a-In-Sn-O with an In:Sn atomic ratio of 1:1
functional: TASK
remark: a learned potential made the glass; not checked against measurements
mean effective mass of electrons: 0.250 m0

a-In-Ge-O with an In:Ge atomic ratio of 5:1
functional: TASK
remark: a learned potential made the glass; not checked against measurements
mean effective mass of electrons: 0.261 m0